PBEsol predicts that Si: silicon with 3 C and 2 N added, structure 5aee42 has an energy from the start of -0.59 eV.